DFT results

formula & space group & system & method & remark & result \\
\hline
Si2S3O & C2 & +1% biaxial strain in the (010) plane & r²SCAN & - & lowest zone-center optical phonon frequency (negative if imaginary) 105.3 cm⁻¹ \\
AsPt & P-3m1 & - & HSE06 & doubtful: it includes the strain energy of another functional's geometry & formation energy from the elements -0.46 eV/atom \\